DFT results

1. orthorhombic Pb$_3$HfTi$_2$O$_9$ in Cmmm, No. 65: r2SCAN lattice constant a 5.657 angstrom, b-axis lattice constant 16.96 angstrom, unit-cell parameter c 4.020 angstrom, density ρ 8.955 g/cm^3, ⟨d$_{NN}$⟩ 2.099 angstrom
2. hexagonal AcN in P6$_3$mc, No. 186, +0.75% isotropic strain within the (0001) plane: r2SCAN softest optical mode frequency at q = 0 (negative if unstable) 67.69 cm^-1
3. orthorhombic TiNb$_7$N$_8$ in Pmmm, No. 47: vdW-DF-C09 E$_f$ -1.57 eV per atom
4. rhombohedral In$_4$Al$_3$GaS$_{12}$ in R3, No. 146: PBE conduction-band effective mass 0.12 m₀
5. orthorhombic TaNb$_5$N$_6$ in Pmm2, No. 25: LDA calculated band gap E$_g$ 0.00 eV
6. hexagonal ThAu$_2$ in P6/mmm, No. 191, under 6 GPa pressure: SevenNet-0 (machine-learned potential) softest optical mode frequency at q = 0 (negative if unstable) 45.38 cm^-1
7. LaTaO4 in P-4m2, at 4.5 GPa: HSE06@PBE calculated minimum direct band gap 4.278 eV
8. orthorhombic Mn$_5$NiSnGe in Amm2, No. 38: LDA (remark: doubtful: it includes the strain energy of another functional's geometry) E$_f$ 0.12 eV per atom